{"compound": "amorphous O-La-Hf (18.2 at.% La and 18.2 at.% Hf, balance O)", "system": "nitrogen substitutional on oxygen (N(O)), mean across sites", "method": "HSE06", "remark": "this method failed its lab check; a learned potential made the glass", "effective U for charge state 0 [eV]": -0.01}
{"compound": "amorphous HfSiO4", "system": "interstitial Pt, mean over sites", "method": "HSE06", "remark": "this method failed its lab check; a learned potential made the glass", "effective U for charge state +2 [eV]": 2.13, "effective U for charge state +1 [eV]": 0.04, "effective U for charge state 0 [eV]": 2.08}
{"compound": "amorphous O-Al-Hf (25 at.% Al and 12.5 at.% Hf, balance O)", "system": "interstitial aluminum (Al(i)), mean across sites", "method": "HSE06", "remark": "this method failed its lab check; a learned potential made the glass", "effective U for charge state +2 [eV]": -0.38}
{"compound": "amorphous O-Hf (33.3 at.% Hf, balance O)", "system": "carbon substitutional on hafnium (C(Hf)), mean across sites", "method": "HSE06", "remark": "this method failed its lab check; a learned potential made the glass", "effective U for charge state -1 [eV]": -1.49}